[PET-OMAD-S (machine-learned potential)] SnCuAg2 (C2/m), at 0.5 GPa: cell volume per atom = 17.2 Å³ per atom
[PBEsol] orthorhombic ScLaO3 (Pnma), [100] axis strained uniaxially by +3%: E_strained − E_unstrained = 6.684 meV/atom, uniaxial stress (tension positive) = 5.506 GPa
[EAM (force field)] Ag2Cu2Al (Immm) (remark: without LO-TO splitting): maximum zone-center phonon frequency (no LO-TO splitting) = 264 cm⁻¹
[r2SCAN+rVV10] CdPbI4 (P3m1): Voigt–Reuss–Hill shear modulus = 7.68 GPa, E_VRH = 19.93 GPa, elastic constant C11 = 33.71 GPa, elastic constant C12 = 14.51 GPa, elastic constant C13 = 8.84 GPa
[PET-MAD-S 1.6 (machine-learned potential)] NiPtGeSi (Pm), +1.2% biaxial strain parallel to (001): E_strained − E_unstrained = 2.869 meV/atom, ⟨σ_∥⟩ (tension positive) = 2.634 GPa
[PBE+U] Fe2Cs3F9 (P6_3/mmc): net magnetic moment μ = 0.71 Bohr magnetons per atom
[SCAN] CoMnS (P-43m) (remark: doubtful: it includes the strain energy of another functional's geometry): formation energy from the elements = 0.04 eV/atom
[PBEsol] CoGe2 (P-3m1): net magnetic moment μ = 0.00 Bohr magnetons per atom
[PBE+U] FeZnNa2F7 (Ima2): unit cell dimension a = 10.56 Å, lattice constant b = 7.624 Å, cell length c = 7.334 Å
[PBEsol] CoAs (P6_3/mmc): D(E) averaged from about 0.2 eV below to about 0.2 eV above E_F = 0.688 states/eV per atom
[r2SCAN] NbTaO4 (P2_1/c), +2.4% biaxial strain parallel to (100): calculated energy gap = 0.00 eV
[PET-OMat-S (machine-learned potential)] NbW2S4Se2 (Cm) (remark: doubtful: it includes the strain energy of another functional's geometry): formation energy from the elements = -0.79 eV/atom
[r2SCAN+rVV10] 1T-NiTe2 (P-3m1): D(E) averaged from about 0.2 eV below to about 0.2 eV above E_F = 0.515 states/eV per atom, average Fermi velocity = 6.037 10⁵ m/s
[r2SCAN+D3(BJ)] MoZrS4 (P-6m2): calculated energy gap = 0.00 eV
[PBE] AlSc3O6 (Pm): calculated minimum direct band gap = 2.630 eV
[r2SCAN] MoS2, freestanding sheet, +1.5% uniaxial strain along the shortest lattice vector: hole effective mass (harmonic mean over directions) = 2.318 m0, E_strained − E_unstrained = 2.435 meV/atom, uniaxial stress as force per unit width (positive for tension) = 1.856 N/m